| crystal | symmetry | case | functional | remark | result |
|---|---|---|---|---|---|
| gaseous HfCl3(OEt) | - | name: trichloro(ethoxo)hafnium | ωB97M-V without VV10//ωB97X-D3(BJ) | not checked against measurements | mean static electronic polarizability ⟨α⟩ 16.4 Å³ |
| α-cristobalite SiO2(101) with a single-silanol density of 4.9 nm⁻² | - | band of the Si-O stretch of OH bonded to Si (mixed with the bend of OH bonded to Si; motion of the slab's own bonds; 3 modes per cell) at the reacting site before the step O-H* + SiMe2(NMe2)2 → O-SiMe(NMe2)2* + CH4, 1.6 nm² cell | r2SCAN+rVV10 | such values missed their lab check in r2SCAN+rVV10 | ν̃_harm of the band's lowest-wavenumber component 891 cm-1; harmonic wave number of the uppermost mode in the band 917 cm-1; harmonic vibrational frequency for an electric field normal to the surface 914 cm-1; ν̃_harm for in-plane polarised light 900 cm-1 |
| gas-phase dissociative electron attachment e⁻ + SiH3CH2SiH2Me → SiH3CHSiH2CH3⁻ + H | - | parent molecule: 1,3-disilabutane | CCSD(T)//ωB97X-D3(BJ) | not checked against measurements | thermodynamic threshold energy at 0 K 2.37 eV |
| monoclinic HfO2 | P21/c | Ti_Hf, neutral, 1e20 defects/cm³, averaged over directions | r2SCAN + T-matrix and Boltzmann transport | this method missed its lab check; the host's anharmonic force constants fit less well than usual | phonon thermal conductivity at 200 K 19.2 W m-1 K-1; phonon thermal conductivity at 400 K 9.04 W m-1 K-1; phonon thermal conductivity at 600 K 6.12 W m-1 K-1 |
| intermediate of the Ga(OH)2(H2O)-NHGa(OH)2(H2O) + F⁻ reaction (Ga–N cleavage, aqueous, GaN cluster model) | - | 3 further explicit waters, etchant at 1 mol/L, a path on which the metal first binds the new group; at this point: with the bond whole and a new group other than water on the metal | B3LYP-D4/C-PCM | - | interatomic distance r(Ga-N) for the bond to the departing group 1.947 Å; gallium–fluorine distance in the new bond 1.837 Å; angle of the new bond relative to the bond to the leaving group 108 deg |
| m-Hf0.5Zr0.5O2 (100) slab in vacuum (P21/c, 6 cation layers) | - | Hf and Zr in alternate planes, 2×1 cell, bare | r2SCAN+rVV10 | not checked against measurements | eff. coordination no., cation layer 1 from the surface, avg. of both faces 5.2; eff. coordination no., cation layer 2 from the surface, avg. of both faces 6.7; eff. coordination no., cation layer 3 from the surface, avg. of both faces 6.8 |
| rutile GeO2 | P42/mnm | vacancy of Ge, charge -1, spin 1/2, about Cs symmetry, nucleus: Ge with 6 O at 1.73 to 2.03 Å, 2.86 Å from the atom with the most spin | HSE | the state is in doubt; the isotropic part lacks core polarization | principal HFCC A(⁷³Ge), smallest in magnitude 3.34 MHz; intermediate-magnitude principal value of the ⁷³Ge hyperfine tensor 3.45 MHz; ⁷³Ge principal hyperfine coupling constant (largest in magnitude) 3.78 MHz |
| dissociation step *Al(CH3)2 → *Al(CH3) + *CH3 on the (10-15) facet of Ru | - | - | RPBE//rev-vdW-DF2 | - | energy barrier for the surface reaction from the adsorbed initial state 0.02 eV |
| SiHCl2(ads) → SiHCl(ads) + Cl(ads) on Si-terminated tetragonal MoSi2(112) | - | - | RPBE//rev-vdW-DF2 | not checked against measurements | reaction energy E_rxn, non-interacting separate adsorbates -0.24 eV |
| OH/H-terminated AlN(10-10), with one OH per surface Al and one H per surface N | - | reaction O-H* + SiMe3(NMe2) → O-SiMe3* + HNMe2 (first ligand exchange), 0.93 nm² cell | HSE06-D3(BJ)//r2SCAN+rVV10 | not checked against measurements | E_ads of the unreacted molecule (negative = bound) -0.78 eV; energy of reaction between isolated reactants and isolated products -1.03 eV; reaction energy from separated reactants to adsorbed products, before desorption -1.33 eV; ΔE_des of the gaseous product 0.30 eV |
| loss of one O atom from adsorbed CHCCHO to the Cu(111) surface, leaving CHCCH* and O* | - | - | optB88-vdW//rev-vdW-DF2 | not checked against measurements | reaction energy E_rxn, non-interacting separate adsorbates 0.72 eV |
| gaseous Si(vinyl)⁺ | - | singlet, cation of: vinylsilicon | ωB97X-D3(BJ) | - | Hirshfeld partial charge on silicon 0.70 e; Hirshfeld partial charge on the CH=CH2 group 0.30 e |